zinc-blende gallium antimonide, Ga–Ga defect pair (Ga_Sb–Ga_Sb), most stable geometry for each charge state by HSE06 (remark: the pair may not be bound; a charge isn't stable at this strain; not checked against measurements) → ε(-2/-3) − E_VBM at ΔV/V = +1.5% (hydrostatic) 0.676 eV, ε(-2/-3) − E_VBM at +2% (001) biaxial strain, lowest-energy orientation 0.553 eV
zinc-blende InP [F-43m], Tc on In's site, in its lowest form at each charge by HSE06 → ε(+2/+1) − E_VBM at ΔV/V = +1.5% (hydrostatic) 0.054 eV, (+2/+1) charge transition level above the VBM at +1% strain under uniaxial stress along [110] 0.000 eV